crystal, space group, system, method, remark, result, measured
hexagonal aluminium nitride (AlN), No. 186, "shear displacement of 1/3[1-100] across the (0001) slip plane, glide set, 3% tensile strain normal to the slip plane, including the work done against the constant normal stress", HSE06 on r²SCAN geometries, not checked against measurements, unstable stacking fault energy (relaxed only along the normal) 2266 mJ/m²; fault energy after the whole slip (relaxed only along the normal) 161 mJ/m², -
TMA precursor adsorbed on bare GaSb(110), -, molecularly adsorbed at 0.63 per nm², RPBE-D3//r²SCAN+rVV10, the same calculation in r2SCAN+rVV10 missed its lab check, adsorption energy (against half a free Al2Me6 molecule) -0.33 eV, -
bare (110) face of RuAl, -, "Al atom (in C2H6Al; bonded to 2 C, and to 2 Ru of the surface) of reacted AlHMe2 (split into C2H6Al (on Ru) and H (on Ru)), adsorbed at an areal density of 1.00/nm²", r²SCAN ΔSCF on r²SCAN+rVV10 geometries, "its lab check passed, but had no case like this; its calibration, in a metal, may not carry over; other products may be lower", "core-level Al 2p3/2 binding energy (from the Fermi level, calibrated to one measured line) 72.63 eV", -
the gas-phase dissociation ZnEt2(PMe3) → ZnEt(PMe3) + C2H5, -, -, PBE0-D3(BJ)//ωB97X-D3(BJ), not checked against measurements, bond dissociation energy at 0 K 2.70 eV, -
isolated neutral Li–Hg atom pair, -, "lowest-lying state found, measured from the free-atom dissociation limit", scalar-relativistic LDA, not checked against measurements, interaction energy (2.6 Å apart) -0.314 eV, -
amorphous InGaZnO4 generated with a cooling rate of 270 K/ps, -, "O atom (neighbours Ga at 1.91 Å (which has 4 O), Ga at 1.94 Å (5 O), In at 2.17 Å (4 O); 3.69 Å from the defect) at interstitial H (charge -1; as H on metal; nearest metals In at 1.8 Å, Zn at 2.1 Å, In at 2.8 Å, Ga at 3.1 Å and Zn at 3.3 Å)", r²SCAN ΔSCF, "not checked against measurements; a learned potential made the glass; usually not the lowest form at this charge; includes a lasting rearrangement of the glass; without the cell's charged background, about 0.2 eV higher per unit of positive charge", core-level O 1s binding-energy shift (relative to its element's mean in the defect-free film) 0.01 eV, -
Si2N2O, Cmc21, "B on Si's site next to a vacancy of O, charge 0, spin 1/2, about C1 symmetry, nucleus: N with 3 Si at 1.72 to 1.73 Å, 1.73 Å from the atom with the most spin", DFT-HSE06, -, net p spin on the atom (in its PAW sphere) 0.042 electrons, -
orthorhombic zirconium disilicide (ZrSi2), No. 63, "(011) surface, outer planes as cut: Si/Zr/Si2/Zr at depths of 0.0/0.2/0.7/1.2 Å, axes: 3.7 × 14.8 × 3.7 Å", optB88-vdW//rev-vdW-DF2, not checked against measurements; the surface reconstructs far from this termination, work function 4.00 eV, ZrSi2 (Cmcm): work function 4.1 eV
the gas-phase reaction ReCp(CO)2(NCMe) → ReCp(CO)2 + MeCN, -, NCMe: acetonitrile, a collision-limit estimate on PBE0-D3(BJ), not checked against measurements, log10 of an upper bound on the high-pressure rate constant in s⁻¹ (200 °C) -2.7; log10 of an upper bound on the high-pressure rate constant in s⁻¹ (300 °C) 0.8; log10 of an upper bound on the high-pressure rate constant in s⁻¹ (400 °C) 3.3, -
"bare (010) surface of NiSi (space group Pnma, b < a and b < c)", -, "C atom (bonded to 3 H and N; one of 2 alike) of intact adsorbed HNMe2, adsorbed at an areal density of 0.89/nm²", PBEsol ΔSCF on r²SCAN+rVV10 geometries, "its lab check passed, but had no case like this; the thin slab distorts; the surface is metastable, as it has a lower form", "core-level C 1s binding energy (from the Fermi level, calibrated to one measured line) 286.23 eV", -
"amorphous SiO2 with 4.1 OH per nm², carrying the product of O-H* + Ru(EtCp)(dmpd) → O-Ru(EtCp)* + Hdmpd", -, "reaction Ru(EtCp)* + H2 → RuH* + EtCpH, 1.45 nm² surface unit cell, gas-phase pressure of 10 Pa", transition-state theory on rev-vdW-DF2//r²SCAN+rVV10, not checked against measurements; a structure isn't fully relaxed; one patch of a glass that a learned potential made; the precursor's own reaction is doubtful; the reference surface isn't in its lowest form; the reference surface relaxed to a lower form; the slab has a lower form; with estimated vibrations, Arrhenius activation energy of desorption of the gaseous product (250 °C) 3.69 eV; log10 of the rate constant of desorption of the gaseous product in s⁻¹ (250 °C) -16.3, -
N-for-O substitution in amorphous In-Zn oxide with 1 In to every 5 Zn, -, averaged over sites, DFT-r2SCAN, "a learned potential made the glass; not checked against measurements, and a related check on crystals missed; the RPA puts such levels lower in energy", transition level below conduction band (+1/-1) 0.41 eV, -
"aqueous cleavage of the Sn-O bond of Sn(OH)3-OIn(OH)2(H2O) (a cluster model of an oxide of In, Ga, Zn or Sn, such as IGZO or ITO) by H3PO4", -, "1 M etchant, 3 more waters treated explicitly, bond from the metal to the incoming group forms first", ωB97M-V/SMD//B3LYP-D4, "this method missed its lab check; the metal has fewer neighbors than in many solids, so may react far more easily than its film; the metal may hold too few waters; ωB97M-V's barriers on metals are below measured ones; forms with a further bridge, which can be much lower, were left out", "Gibbs energy barrier at 25 °C (largest rise from the reactants or any minimum reached first) 68.4 kJ/mol; log10 of the Eyring rate per bond in s⁻¹ (25 °C, 1 mol/L of etchant) 0.8", -
Al(Me-amd)(CH3)2 adsorbed on Rh(111), -, "Me-amd: N,N'-dimethylacetamidinate", r²SCAN+rVV10//rev-vdW-DF2, "the same calculation in rev-vdW-DF2 missed its lab check on binding energies; some starts fell apart, so it may be short-lived; the slab's lower magnetic state isn't used", harmonic free energy of adsorption at 10 Pa (200 °C) -1.31 eV; harmonic free energy of adsorption at 10 Pa (300 °C) -0.96 eV; harmonic free energy of adsorption at 10 Pa (400 °C) -0.61 eV, -
atomic N adsorbed on N-terminated ε-TaN(10-11), -, -, rev-vdW-DF2, -, shortest bond from adsorbate N to surface Ta 1.99 Å, -
ligand-exchange pathway from GeH4 + Zn(C2H5)2 to GeH3CH2CH3 + ZnH(C2H5) in the gas phase, -, -, PW6B95-D3(BJ)//ωB97X-D3(BJ), not checked against measurements, reaction enthalpy at 298 K -9.5 kJ/mol, -
boron-doped wurtzite GaN (25% of cation sites), -, "fully relaxed, single Ga36B12N48 SQS", r²SCAN+rVV10, -, density 5.848 g/cm³; effective polar phonon frequency (perpendicular to c) 600 cm-1; effective polar phonon frequency (along c) 525 cm-1, -
isolated neutral K–As atom pair, -, "K → As (at rest), vs. E_lab, classical scattering on the repulsive part of V(r), lowest state found", scalar-relativistic r²SCAN, not checked against measurements, nuclear stopping cross section (at 152 eV) 267 eV Å²; nuclear stopping cross section (at 457 eV) 468 eV Å²; nuclear stopping cross section (at 1522 eV) 759 eV Å²; nuclear stopping cross section (at 4566 eV) 1120 eV Å², -
3C-carborundum, No. 216, "Gd atom occupying a C lattice site (GdC), growth conditions chosen to minimise the dopant's formation energy, chemical potentials of -1.19 eV (Gd) and 0 eV (C) referenced to the elements", r²SCAN with HSE06 band edges, a lower state may be missing; not converged with the cell's size; the guest's 4f shell is frozen; not checked against measurements, formation energy with Fermi level at valence band top (charge +1) 9.86 eV; formation energy with Fermi level at valence band top (charge 0) 11.77 eV, -
dissociative electron capture by gaseous GeBr2I to give GeBrI⁻ and atomic bromine, -, -, r²SCAN-D4//ωB97X-D3(BJ), not checked against measurements, thermochemical threshold energy at 0 K -0.03 eV, -
gas-phase reaction ZrBr4 + H2O → ZrBr3(OH) + HBr, -, -, ωB97M-V//PBE0-D3(BJ), not checked against measurements; the barrier from the reactants' complex may be much higher, "activation enthalpy at 298 K (one step, from separated reactants) 17.9 kJ/mol; Gibbs energy of activation at 298 K and 1 bar (one step, from separated reactants) 56 kJ/mol; Gibbs energy of activation at 500 K and 1 bar (one step, from separated reactants) 83 kJ/mol; Gibbs energy of activation at 700 K and 1 bar (one step, from separated reactants) 108 kJ/mol", -
amorphous indium gallium zinc oxide with an atomic ratio of In:Ga:Zn = 2:1:1, -, "Zn atom (bonded to 5 O; 3.24 Å from the defect) at an O vacancy (charge +2; the missing O was bonded to 2 In and 2 Ga; nearest metals In at 2.2 Å, In at 2.5 Å, Ga at 2.5 Å, Ga at 2.6 Å and In at 3.0 Å)", LAK on r²SCAN geometries, such values missed their lab check; a learned potential made the glass; includes a lasting rearrangement of the glass, quadrupole coupling C_Q of ⁶⁷Zn 19.9 MHz, -
Ir, Fm-3m, "interstitial Br, most stable site, Br next to 4 Ir, Br taken from HBr with release of H2", RPBE on rescaled r²SCAN geometries, "not checked against measurements; the small cell strains the interstitial, raising its energy", solution energy (without zero-point energy) 11.21 eV; solution energy (with zero-point energy from r2SCAN) 11.26 eV, -
rutile TiO2, P42/mnm, "vacancy of O next to a vacancy of Ti, charge -1, spin 1/2, about C1 symmetry, nucleus: O with 2 Ti at 1.75 to 1.86 Å, 2.77 Å from the atom with the most spin", DFT-HSE06, this charge is never the stable one, net p spin on the atom (in its PAW sphere) 0.021 electrons, -